DFT results

compound  system  method  remark  P_min (q = +2, EF at VBM), lowest principal value of the elastic dipole tensor Pij (P > 0 for expansion) [eV]  P2 (principal elastic dipole components ordered P1 ≤ P2 ≤ P3, positive = expansive), q = +2, EF = E_VBM [eV]  maximum eigenvalue of the elastic dipole tensor Pij for q = +2 and EF = E_VBM (positive = expansive) [eV]
4H-carborundum  complex of a fluorine-for-carbon substitution and a nitrogen-for-carbon substitution, in its lowest form at each charge  DFT (r2SCAN)  the pair may not be bound; not checked against measurements  -6.5  -0.2  15.7